Calculated properties

[rev-vdW-DF2] Ta in place of one Al atom 2.9 Å below the Al-terminated NiAl(100) surface: height of Ta relative to the top atomic plane of the clean surface = -2.80 angstrom, displacement Δr of Ta from its nominal lattice site = 0.05 angstrom, distance between Ta and the closest Ni atom = 2.53 angstrom, distance between Ta and the closest Al atom = 2.91 angstrom, Ta Bader charge = 0.97 e, maximum host-atom displacement = 0.14 angstrom
[rev-vdW-DF2] single Ta-for-Al substitution in the surface plane of RuAl(110) with mixed Al/Ru termination: height of Ta relative to the top atomic plane of the clean surface = 0.01 angstrom, displacement Δr of Ta from its nominal lattice site = 0.01 angstrom, distance between Ta and the closest Ru atom = 2.58 angstrom, distance between Ta and the closest Al atom = 3.01 angstrom, Ta Bader charge = 1.02 e, maximum host-atom displacement = 0.08 angstrom